RPBE predicts that RuSi in Pm-3m (under a constant hydrostatic tension of 2 GPa, in tension along [100], other stresses relaxed, stress and strain counted from the hydrostatic state) (remark: past the first instability in r2SCAN) has a tensile stress (true) at 8.8% extension of 24.6 GPa, a tensile stress (true) at 10% extension of 24.9 GPa and a tensile stress (true) at 12.5% extension of 24.2 GPa.

rev-vdW-DF2 predicts that the reaction (CH3)3CNH2* → (CH3)3CNH* + H* on Mo(110) precovered with 2.3 (Cp) per nm² (1.75 nm² cell) (remark: this method missed its lab check on clean surfaces' barriers; any barrier to entering the layer is left out) has a transition-state energy referenced to the vapour-phase reactant of -0.33 eV.

DD-PBE0 on HSE06 geometries predicts that Mn on Hf's site in HfSiO4 in I41/amd (charge -2, spin 5/2, about D2d symmetry, nucleus: Mn with 8 O at 2.17 to 2.42 Å, part of the defect and with the most spin) has a local spin population from Voronoi analysis of 4.697 electrons.

DFT-r2SCAN gives an H atom (of a hydroxyl; nearest O at 0.970 and 2.24 Å; its O has In at 2.17 Å (which has 5 O), In at 2.33 Å (6 O), In at 2.34 Å (5 O)) at interstitial H (charge +1; as a hydroxyl; nearest metals In at 2.5 Å, In at 2.5 Å, In at 2.6 Å, In at 2.7 Å and In at 3.5 Å) in amorphous indium-zinc oxide (1:2 In:Zn) (remark: such values missed their lab check, which had only other elements; a learned potential made the glass; includes a lasting rearrangement of the glass) a ²H quadrupolar coupling constant (C_Q) of 0.286 MHz and an electric-field-gradient (EFG) asymmetry η of 0.01.

PW6B95-D3(BJ)//ωB97X-D3(BJ) gives the product complex of the gas-phase ligand exchange Al(CH3)2Cl + Al(N(CH3)2)3 → Al(N(CH3)2)(CH3)Cl + Al(N(CH3)2)2(CH3) (spin-zero state) (remark: not checked against measurements) a H − H(separated reactants) at 298 K of -249.1 kJ mol⁻¹.

HSE06 on r²SCAN geometries gives a Zn atom (bonded to 4 O; 2.50 Å from the defect) at an O vacancy holding two H (charge +2; as one H on metal and a hydroxyl; the missing O was bonded to 1 In and 2 Zn; nearest metals Zn at 1.9 Å, Zn at 2.0 Å, In at 2.1 Å, In at 3.3 Å and Ga at 3.4 Å) in a-In–Ga–Zn–O with cation ratio In:Ga:Zn = 3:1:2 (remark: such values missed their lab check; a learned potential made the glass) a zinc-67 quadrupolar coupling C_Q of 19.1 MHz.

rev-vdW-DF2 gives the reaction O2* → 2 O* on Ir(111) precovered with 1.9 (Cp) per nm² (1.61 nm² cell) (remark: this method missed its lab check on clean surfaces' barriers; the layer has a lower arrangement that the search missed; the clean surface's cell may differ in width) a ΔEa,app (covered − clean), with gas-phase reference states of -0.17 eV.

DFT-PBEsol predicts that Sn migration by the vacancy mechanism in CaF2 in Fm-3m (path: the lowest for long-range travel, on Ca's site, paired with a vacancy of Ca, charge 0) (remark: not checked against measurements) has a barrier height for migration of 1.82 eV.

ωB97X-D3(BJ) gives the reaction WH2(C5H5)2 + TiCl4 → WHCl(C5H5)2 + TiHCl3 in the gas phase a new W–Cl bond length in the first product of 2.45 angstrom, a Mayer's bond order for the new tungsten-chlorine bond in the first-listed product of 0.83, a Hirshfeld atomic charge of tungsten in product 1 of 0.27 e, a length of the new titanium–hydrogen bond in the second reaction product of 1.65 angstrom, a MBO of the newly formed Ti–H bond in product 2 of 0.97 and a Hirshfeld charge at the Ti center of the second product of 0.44 e.

r²SCAN molecular dynamics predicts that one impact of a neutral 25 eV Ar atom on bare α-quartz SiO2(0001), closed by siloxane bridges (incident along the normal, on a line that passes 1.66 Å from O at the top and 1.59 Å from O 0.2 Å below the top, slab at 0 K, depths below the host's highest atom, negative above it) (remark: one trajectory, not a mean) has a projectile nearest-neighbour distance after 35.6 fs of 2.25 angstrom, a projectile nearest-neighbour distance after 44.5 fs of 2.45 angstrom, a projectile nearest-neighbour distance after 91 fs of 2.29 angstrom, a projectile nearest-neighbour distance after 222.3 fs of 2.51 angstrom, a projectile nearest-neighbour distance after 348.3 fs of 2.44 angstrom and a projectile nearest-neighbour distance after 516.3 fs of 2.47 angstrom.

ωB97M-V//ωB97X-D3(BJ) gives the gas-phase dissociation La(OAc)3⁻ → La(OAc)2 + OAc⁻ (remark: not checked against measurements; the ion is at best metastable) a dissociation energy D_0 of 2.67 eV.

r²SCAN+rVV10 gives one Cu adatom on the Ag(111) surface biaxially compressed by 3% an adatom–Ag bond length (shortest) at the lowest-barrier diffusion transition state of 2.47 angstrom, a hTS of the easiest hop (zero at the clean surface's outermost atom) of 1.88 angstrom, a Bader charge at the transition state of the lowest-barrier hop of 0.06 e and a Hirshfeld spin moment (absolute value) of the diffusing adatom at the top of the lowest hopping barrier of 0.00 μ_B.